{"formula": "the reaction cyclo[C(CHCH2)CHCHCHCHCH]* → cyclo[C(CHCH)CHCHCHCHCH]* + H* on Ru(10-15)", "xc": "harmonic transition-state theory on rev-vdW-DF2", "remark": "this method missed its lab check on barriers", "log10 of the forward rate constant in s⁻¹ (200 °C)": 8.2, "log10 of the forward rate constant in s⁻¹ (300 °C)": 8.9, "log10 of the forward rate constant in s⁻¹ (400 °C)": 9.5, "log10 of the backward rate constant in s⁻¹ (300 °C, per site at unit coverages)": 6.8, "log10 of the reaction probability per collision from the gas (300 °C)": 0.0}
{"formula": "reaction AlH3(N(CH3)3)* → AlH3* + N(CH3)3* on Mo(110) precovered with 10.7 F per nm²", "case": "cell cross-section 1.12 nm^2", "xc": "harmonic transition-state theory on r2SCAN+rVV10//rev-vdW-DF2", "remark": "the same calculation in rev-vdW-DF2 missed its lab check on clean surfaces' barriers; the layer rearranges into a higher form than its reference, and a lower one may exist; an adsorbed state may be short-lived; it may split as it lands; the layer has a lower arrangement that the search missed; the barrier may be too high, as the path starts above the reactants' lowest state; only an estimate, as no saddle converged; may be too fast, as any rise to the separated fragments isn't counted", "log10 of the forward rate constant in s⁻¹ (200 °C)": -5.6, "log10 of the forward rate constant in s⁻¹ (300 °C)": -2.2, "log10 of the forward rate constant in s⁻¹ (400 °C)": 0.1}